According to a collision-limit estimate on ωB97M(2)//PBE0-D3(BJ), the gas-phase reaction Fe(cod)(CO)3 → Fe(cod)(CO)2 + CO (cod: 1,5-cyclooctadiene) (remark: not checked against measurements; far from the other functionals) has a common logarithm of an upper bound on the high-pressure-limit rate constant in s⁻¹ at 200 °C of -11.6, a common logarithm of an upper bound on the high-pressure-limit rate constant in s⁻¹ at 300 °C of -6.3 and a common logarithm of an upper bound on the high-pressure-limit rate constant in s⁻¹ at 400 °C of -2.6.

At the a collision-limit estimate on r2SCAN-D4//PBE0-D3(BJ) level, the gas-phase reaction Cu(acac) → Cu + acac (acac: acetylacetonato) (remark: not checked against measurements) shows a common logarithm of an upper bound on the high-pressure-limit rate constant in s⁻¹ at 200 °C of -20.2, a common logarithm of an upper bound on the high-pressure-limit rate constant in s⁻¹ at 300 °C of -13.6 and a common logarithm of an upper bound on the high-pressure-limit rate constant in s⁻¹ at 400 °C of -9.0.

According to a collision-limit estimate on ωB97M-V//PBE0-D3(BJ), the gas-phase reaction AlHCl2 → AlCl2 + H (remark: not checked against measurements) has a common logarithm of an upper bound on the high-pressure-limit rate constant in s⁻¹ at 200 °C of -22.7, a common logarithm of an upper bound on the high-pressure-limit rate constant in s⁻¹ at 300 °C of -15.9 and a common logarithm of an upper bound on the high-pressure-limit rate constant in s⁻¹ at 400 °C of -11.0.

At the a collision-limit estimate on ωB97M(2)//PBE0-D3(BJ) level, the gas-phase reaction [Cu(OH)]2 → 2 Cu(OH) (remark: not checked against measurements) shows a common logarithm of an upper bound on the high-pressure-limit rate constant in s⁻¹ at 200 °C of -6.4, a common logarithm of an upper bound on the high-pressure-limit rate constant in s⁻¹ at 300 °C of -2.4 and a common logarithm of an upper bound on the high-pressure-limit rate constant in s⁻¹ at 400 °C of 0.4.

According to a collision-limit estimate on r2SCAN-D4//PBE0-D3(BJ), the gas-phase reaction RhCp(C4H6) → Rh(C4H6) + Cp (C4H6: butadiene) (remark: not checked against measurements) has a common logarithm of an upper bound on the high-pressure-limit rate constant in s⁻¹ at 200 °C of -26.5, a common logarithm of an upper bound on the high-pressure-limit rate constant in s⁻¹ at 300 °C of -18.2 and a common logarithm of an upper bound on the high-pressure-limit rate constant in s⁻¹ at 400 °C of -12.4.

According to a collision-limit estimate on ωB97M-V//PBE0-D3(BJ), the gas-phase reaction Co(guan)3 → Co(guan)2 + guan (guan: N,N'-diisopropyl-2-dimethylamidoguanidinato) (remark: not checked against measurements; the functionals disagree widely; a ground state's spin is unsure; at the collision or kT/h limit) has a common logarithm of an upper bound on the high-pressure-limit rate constant in s⁻¹ at 400 °C of 13.1.

At the a collision-limit estimate on ωB97M-V//PBE0-D3(BJ) level, the gas-phase reaction Nb(NtBu)(OEt)3 → Nb(NtBu)(OEt)2 + OEt (remark: not checked against measurements) shows a common logarithm of an upper bound on the high-pressure-limit rate constant in s⁻¹ at 200 °C of -27.4, a common logarithm of an upper bound on the high-pressure-limit rate constant in s⁻¹ at 300 °C of -19.0 and a common logarithm of an upper bound on the high-pressure-limit rate constant in s⁻¹ at 400 °C of -13.0.

At the a collision-limit estimate on ωB97M-V//PBE0-D3(BJ) level, the gas-phase reaction Al(tBu)Cl2 → AlCl2 + tBu (remark: not checked against measurements) shows a common logarithm of an upper bound on the high-pressure-limit rate constant in s⁻¹ at 200 °C of -14.3, a common logarithm of an upper bound on the high-pressure-limit rate constant in s⁻¹ at 300 °C of -8.5 and a common logarithm of an upper bound on the high-pressure-limit rate constant in s⁻¹ at 400 °C of -4.4.

According to a collision-limit estimate on PBE0-D3(BJ), the gas-phase reaction ZrCl4(OH2) → ZrCl4 + H2O (remark: not checked against measurements) has a common logarithm of an upper bound on the high-pressure-limit rate constant in s⁻¹ at 200 °C of 9.9, a common logarithm of an upper bound on the high-pressure-limit rate constant in s⁻¹ at 300 °C of 10.9 and a common logarithm of an upper bound on the high-pressure-limit rate constant in s⁻¹ at 400 °C of 11.6.

According to a collision-limit estimate on ωB97M-V//PBE0-D3(BJ), the gas-phase reaction GaMe2(NH2) → GaMe2 + NH2 (remark: not checked against measurements) has a common logarithm of an upper bound on the high-pressure-limit rate constant in s⁻¹ at 200 °C of -24.9, a common logarithm of an upper bound on the high-pressure-limit rate constant in s⁻¹ at 300 °C of -17.4 and a common logarithm of an upper bound on the high-pressure-limit rate constant in s⁻¹ at 400 °C of -12.2.

According to a collision-limit estimate on ωB97M(2)//PBE0-D3(BJ), the gas-phase reaction [MgF2]2 → 2 MgF2 (remark: not checked against measurements) has a common logarithm of an upper bound on the high-pressure-limit rate constant in s⁻¹ at 200 °C of -10.3, a common logarithm of an upper bound on the high-pressure-limit rate constant in s⁻¹ at 300 °C of -5.6 and a common logarithm of an upper bound on the high-pressure-limit rate constant in s⁻¹ at 400 °C of -2.2.

At the a collision-limit estimate on CCSD(T)//PBE0-D3(BJ) level, the gas-phase reaction RhCp(CO)(PEt3) → RhCp(PEt3) + CO (remark: not checked against measurements; a ground state's spin is unsure) shows a common logarithm of an upper bound on the high-pressure-limit rate constant in s⁻¹ at 200 °C of -8.6, a common logarithm of an upper bound on the high-pressure-limit rate constant in s⁻¹ at 300 °C of -4.0 and a common logarithm of an upper bound on the high-pressure-limit rate constant in s⁻¹ at 400 °C of -0.7.

According to a collision-limit estimate on ωB97M(2)//PBE0-D3(BJ), the gas-phase reaction Rh(thd)(C2H4)2 → Rh(C2H4)2 + thd (thd: 2,2,6,6-tetramethyl-3,5-heptanedionato) (remark: not checked against measurements) has a common logarithm of an upper bound on the high-pressure-limit rate constant in s⁻¹ at 200 °C of -22.3, a common logarithm of an upper bound on the high-pressure-limit rate constant in s⁻¹ at 300 °C of -14.5 and a common logarithm of an upper bound on the high-pressure-limit rate constant in s⁻¹ at 400 °C of -9.1.

At the a collision-limit estimate on PBE0-D3(BJ) level, the gas-phase reaction MnCp(CO)2(PF3) → MnCp(CO)(PF3) + CO (remark: not checked against measurements; a ground state's spin is unsure) shows a common logarithm of an upper bound on the high-pressure-limit rate constant in s⁻¹ at 200 °C of -4.0, a common logarithm of an upper bound on the high-pressure-limit rate constant in s⁻¹ at 300 °C of 0.1 and a common logarithm of an upper bound on the high-pressure-limit rate constant in s⁻¹ at 400 °C of 2.9.

According to a collision-limit estimate on PBE0-D3(BJ), the gas-phase reaction Si(CH2SiMe3)F3 → SiF3 + CH2SiMe3 (remark: not checked against measurements) has a common logarithm of an upper bound on the high-pressure-limit rate constant in s⁻¹ at 200 °C of -26.1, a common logarithm of an upper bound on the high-pressure-limit rate constant in s⁻¹ at 300 °C of -18.0 and a common logarithm of an upper bound on the high-pressure-limit rate constant in s⁻¹ at 400 °C of -12.4.

According to a collision-limit estimate on ωB97M-V//PBE0-D3(BJ), the gas-phase reaction BMe3(NH2Me) → BMe3 + MeNH2 (remark: not checked against measurements; at the collision or kT/h limit) has a common logarithm of an upper bound on the high-pressure-limit rate constant in s⁻¹ at 400 °C of 13.1.

According to a collision-limit estimate on CCSD(T)//PBE0-D3(BJ), the gas-phase reaction AlCpMe2 → AlMe2 + Cp (remark: not checked against measurements) has a common logarithm of an upper bound on the high-pressure-limit rate constant in s⁻¹ at 200 °C of -17.3, a common logarithm of an upper bound on the high-pressure-limit rate constant in s⁻¹ at 300 °C of -10.9 and a common logarithm of an upper bound on the high-pressure-limit rate constant in s⁻¹ at 400 °C of -6.4.

At the a collision-limit estimate on ωB97M(2)//PBE0-D3(BJ) level, the gas-phase reaction TiCl3I → TiCl3 + I (remark: not checked against measurements) shows a common logarithm of an upper bound on the high-pressure-limit rate constant in s⁻¹ at 200 °C of -9.8, a common logarithm of an upper bound on the high-pressure-limit rate constant in s⁻¹ at 300 °C of -5.2 and a common logarithm of an upper bound on the high-pressure-limit rate constant in s⁻¹ at 400 °C of -2.0.

According to a collision-limit estimate on PBE0-D3(BJ), the gas-phase reaction SiMe2(OH)2 → SiMe(OH)2 + Me (remark: not checked against measurements) has a common logarithm of an upper bound on the high-pressure-limit rate constant in s⁻¹ at 200 °C of -23.3, a common logarithm of an upper bound on the high-pressure-limit rate constant in s⁻¹ at 300 °C of -15.9 and a common logarithm of an upper bound on the high-pressure-limit rate constant in s⁻¹ at 400 °C of -10.8.

According to a collision-limit estimate on r2SCAN-D4//PBE0-D3(BJ), the gas-phase reaction GaFCl2 → GaFCl + Cl (remark: not checked against measurements) has a common logarithm of an upper bound on the high-pressure-limit rate constant in s⁻¹ at 200 °C of -26.6, a common logarithm of an upper bound on the high-pressure-limit rate constant in s⁻¹ at 300 °C of -19.0 and a common logarithm of an upper bound on the high-pressure-limit rate constant in s⁻¹ at 400 °C of -13.7.

At the a collision-limit estimate on PBE0-D3(BJ) level, the gas-phase reaction ZrF4(NMe3) → ZrF4 + NMe3 (remark: not checked against measurements) shows a common logarithm of an upper bound on the high-pressure-limit rate constant in s⁻¹ at 200 °C of 7.1, a common logarithm of an upper bound on the high-pressure-limit rate constant in s⁻¹ at 300 °C of 9.0 and a common logarithm of an upper bound on the high-pressure-limit rate constant in s⁻¹ at 400 °C of 10.4.

According to a collision-limit estimate on ωB97M(2)//PBE0-D3(BJ), the gas-phase reaction MnCp(CO)2(N2) → MnCp(CO)2 + N2 (remark: not checked against measurements; far from the other functionals; a ground state's spin is unsure) has a common logarithm of an upper bound on the high-pressure-limit rate constant in s⁻¹ at 200 °C of -1.8, a common logarithm of an upper bound on the high-pressure-limit rate constant in s⁻¹ at 300 °C of 1.8 and a common logarithm of an upper bound on the high-pressure-limit rate constant in s⁻¹ at 400 °C of 4.3.

According to a collision-limit estimate on ωB97M-V//PBE0-D3(BJ), the gas-phase reaction NbO(NEt2)3 → NbO(NEt2)2 + NEt2 (remark: not checked against measurements) has a common logarithm of an upper bound on the high-pressure-limit rate constant in s⁻¹ at 200 °C of -17.8, a common logarithm of an upper bound on the high-pressure-limit rate constant in s⁻¹ at 300 °C of -11.1 and a common logarithm of an upper bound on the high-pressure-limit rate constant in s⁻¹ at 400 °C of -6.4.

According to a collision-limit estimate on PBE0-D3(BJ), the gas-phase reaction Sn(hmds)2 → Sn(hmds) + hmds (hmds: bis(trimethylsilyl)amido) (remark: not checked against measurements) has a common logarithm of an upper bound on the high-pressure-limit rate constant in s⁻¹ at 200 °C of -12.5, a common logarithm of an upper bound on the high-pressure-limit rate constant in s⁻¹ at 300 °C of -6.4 and a common logarithm of an upper bound on the high-pressure-limit rate constant in s⁻¹ at 400 °C of -2.1.